Simulation summary

| Compound | System | Method | Remark | Thermodynamic threshold energy at 0 K [eV] |
|---|---|---|---|---|
| gas-phase dissociative electron attachment e⁻ + SnMe3F → SnMe2F⁻ + CH3 | - | ωB97M-V//ωB97X-D3(BJ) | not checked against measurements | 0.86 |
| gas-phase dissociative ionization e⁻ + c-C4F8 → c-C4F7 + F⁺ + 2 e⁻ | parent molecule: octafluorocyclobutane | ωB97M-V//ωB97X-D3(BJ) | - | 22.30 |
| the gas-phase dissociative ionization e⁻ + IrCp(CO)(OH2) → IrCp(CO) + H2O⁺ + 2 e⁻ | - | r2SCAN-D4//ωB97X-D3(BJ) | not checked against measurements; a ground state's spin is unsure | 13.12 |
| gas-phase dissociative electron attachment e⁻ + allyl → CH2CHCH + H⁻ | parent molecule: allyl radical | B2GP-PLYP-D3(BJ)//ωB97X-D3(BJ) | not checked against measurements | 4.10 |
| the gas-phase dissociative electron attachment e⁻ + GeH3(OMe) → GeH2(OMe)⁻ + H | - | ωB97M-V//ωB97X-D3(BJ) | not checked against measurements | 1.62 |
| the gas-phase ion-pair formation e⁻ + HfEt → Hf⁺ + C2H5⁻ + e⁻ | - | PBE0-D3(BJ)//ωB97X-D3(BJ) | not checked against measurements; an atom's spin-orbit lowering may be too small | 9.66 |
| gas-phase C2H4⁺ formation via e⁻ + ZnCl2(C2H4) → ZnCl2 + C2H4⁺ + 2e⁻ | - | PBE0-D3(BJ)//ωB97X-D3(BJ) | not checked against measurements | 10.56 |
| the gas-phase dissociative ionization e⁻ + IrH(CO)4 → IrH(CO)3 + CO⁺ + 2 e⁻ | - | B2GP-PLYP-D3(BJ)//ωB97X-D3(BJ) | not checked against measurements | 15.28 |
| the gas-phase dissociative electron attachment e⁻ + InH3(PH3) → InH2(PH3)⁻ + H | - | ωB97M-V//ωB97X-D3(BJ) | not checked against measurements | 1.91 |
| the gas-phase dissociative ionization e⁻ + SbH(NHMe)2 → SbH(NHMe)⁺ + NHMe + 2 e⁻ | - | B2GP-PLYP-D3(BJ)//ωB97X-D3(BJ) | not checked against measurements | 9.29 |
| gas-phase dissociative ionization e⁻ + CF3COMe → CF3CO + CH3⁺ + 2 e⁻ | parent molecule: 1,1,1-trifluoroacetone | B2GP-PLYP-D3(BJ)//ωB97X-D3(BJ) | this method's mean absolute error is over its lab check's limit | 13.48 |
| gas-phase ion-pair formation e⁻ + MoOCl(OEt) → MoCl(OEt)⁺ + O⁻ + e⁻ | - | CCSD(T)//ωB97X-D3(BJ) | not checked against measurements; some of this molecule's thresholds have a large triples correction | 12.71 |
| dissociative electron attachment to gas-phase RhOF2 yielding O⁻ and RhF2 | - | r2SCAN-D4//ωB97X-D3(BJ) | not checked against measurements | 2.30 |
| the gas-phase ion-pair formation e⁻ + NiCl2(NH3) → NiCl2⁻ + NH3⁺ + e⁻ | - | PBE0-D3(BJ)//ωB97X-D3(BJ) | not checked against measurements | 8.38 |
| gas-phase dissociative ionization e⁻ + MoCp2Br2 → MoCp2Br⁺ + Br + 2 e⁻ | - | r2SCAN-D4//ωB97X-D3(BJ) | not checked against measurements; a ground state's spin is unsure | 8.66 |
| the gas-phase dissociative ionization e⁻ + SI → S + I⁺ + 2 e⁻ | - | B2GP-PLYP-D3(BJ)//ωB97X-D3(BJ) | not checked against measurements | 12.37 |
| gas-phase dissociative ionization e⁻ + Mn(MeCp)(CO)2 → Mn(MeCp)(CO) + CO⁺ + 2 e⁻ | - | ωB97M-V//ωB97X-D3(BJ) | not checked against measurements; a ground state's spin is unsure | 15.20 |
| gas-phase dissociative electron attachment e⁻ + HNEt2 → NHEt + C2H5⁻ | parent molecule: diethylamine | CCSD(T)//ωB97X-D3(BJ) | not checked against measurements | 3.69 |
| gas-phase dissociative ionization e⁻ + MeCHO → CH3CO⁺ + H + 2 e⁻ | parent molecule: acetaldehyde | CCSD(T)//ωB97X-D3(BJ) | - | 10.71 |
| S-loss channel forming WF⁻ in DEA to gaseous WSF | - | ωB97M-V//ωB97X-D3(BJ) | not checked against measurements | 4.23 |
| dissociative electron attachment to gas-phase Sb(CF3)Cl2 yielding Cl⁻ and Sb(CF3)Cl | - | r2SCAN-D4//ωB97X-D3(BJ) | not checked against measurements | -0.21 |
| gas-phase DEA channel MnCl(CO) + e⁻ → MnCl⁻ + CO | - | r2SCAN-D4//ωB97X-D3(BJ) | not checked against measurements | -0.15 |
| gas-phase dissociative ionization e⁻ + GeH3(NEtMe) → GeH2(NEtMe) + H⁺ + 2 e⁻ | - | PBE0-D3(BJ)//ωB97X-D3(BJ) | not checked against measurements | 16.82 |
| dissociative electron attachment to gas-phase CHF=CF giving F⁻ + C2HF | parent molecule: 1,2-difluorovinyl radical | CCSD(T)//ωB97X-D3(BJ) | not checked against measurements | -1.05 |